DFT results

[binary-encounter-Bethe (BEB) theory on Hartree-Fock orbitals with an ωB97M-V threshold] gaseous Ge(OH)3, name: trihydroxogermanium (remark: not checked against measurements): Maxwellian electron-impact ionization rate coefficient at Te = 2 eV = 1.4e-16 m³/s, Maxwellian electron-impact ionization rate coefficient at Te = 3 eV = 1.1e-15 m³/s, Maxwellian electron-impact ionization rate coefficient at Te = 5 eV = 7.7e-15 m³/s, Maxwellian electron-impact ionization rate coefficient at Te = 10 eV = 4.5e-14 m³/s